DFT results

Compound & Symmetry & Case & Theory & E$_{vac}$ − E$_{F}$ [eV] \\
\hline
(310) Os$_{3}$Nd$_{2}$SrSi$_{9}$ surface & Fmm2 & - & DFT-r2SCAN & 4.0 \\
(110) GaFe$_{2}$W$_{2}$Sb surface & I-42d & no spin & r2SCAN+rVV10 & 4.7 \\
(310) ZnGd$_{3}$O surface & Pm-3m & - & r2SCAN+rVV10 & 3.0 \\
(331) InZnRh$_{2}$ surface & Fm-3m & - & r2SCAN+rVV10 & 4.6 \\
(0001) Hg$_{2}$Zr$_{2}$Hf$_{3}$C$_{2}$N$_{2}$ surface & R-3m & - & DFT-PBEsol & 4.5 \\
(100) Ga$_{2}$CuRh surface & Cmme & - & r2SCAN+rVV10 & 4.6 \\
(011) Co$_{2}$TiScSi$_{2}$ surface & P2$_{1}$/c & - & DFT-r2SCAN & 3.6 \\
(130) CuHf surface & Cmcm & - & DFT-r2SCAN & 4.0 \\
(301) Al$_{3}$Fe$_{2}$ surface & C2/m & - & DFT-r2SCAN & 4.4 \\
(331) ZnCo$_{2}$Mo surface & Fm-3m & - & DFT-r2SCAN & 4.5 \\
(10-11) AcGe$_{3}$ surface & P6$_{3}$/mmc & - & DFT-r2SCAN & 3.9 \\
(012) ordered YGe$_{0.5}$Si$_{0.5}$ surface & P2$_{1}$/m & - & DFT-r2SCAN & 3.6 \\